Computed values

r2SCAN with HSE06 band edges run on weberite-type La3TaO7 [Cmcm], O vacancy, site 16h at 0.12 0.32 0.53 (remark: further charges may be stable; By its imaginary polar vibration the perfect crystal would distort at 0 K, and these numbers are for the undistorted form) finished: transition level above valence band (+2/+1) = 4.13 eV, transition level below conduction band (+2/+1) = 0.86 eV, transition level above valence band (+1/-1) = 4.39 eV, transition level below conduction band (+1/-1) = 0.60 eV
HSE06 run on h-boron nitride, Al_B-N_B complex finished: transition level above valence band (+2/+1) = 0.64 eV, transition level below conduction band (+2/+1) = 4.91 eV, transition level above valence band (+1/0) = 2.26 eV, transition level below conduction band (+1/0) = 3.29 eV
r2SCAN with HSE06 band edges run on CaAl2O(BO3)2 [R-3c], F_O center, 6a (0, 0, 0.25) finished: transition level above valence band (+1/-1) = 5.31 eV, transition level below conduction band (+1/-1) = 1.27 eV
HSE06 run on PtN2S2 [C2/m], O_N center finished: transition level above valence band (+1/0) = 0.39 eV, transition level below conduction band (+1/0) = 2.28 eV
DD-RSH-CAM run on SrLaInO4 [Pca21], Zr_La center finished: transition level above valence band (+1/-1) = 4.87 eV, transition level below conduction band (+1/-1) = 0.64 eV
r2SCAN with HSE06 band edges run on zirconium oxysulfide (ZrOS) [P213], N_O center finished: transition level above valence band (0/-1) = 0.80 eV, transition level below conduction band (0/-1) = 2.74 eV
r2SCAN with HSE06 band edges run on Sr7Hf(BO3)6 [R-3], B vacancy (remark: further charges may be stable) finished: transition level above valence band (-1/-3) = 3.18 eV, transition level below conduction band (-1/-3) = 2.95 eV
r2SCAN+rVV10 with HSE06 band edges run on Zn2TeSe [P3m1], vanadium replacing Zn, Wyckoff site 1b, x = 1/3, y = 2/3, z = 0.47 finished: transition level above valence band (+1/0) = 0.68 eV, transition level below conduction band (+1/0) = 0.82 eV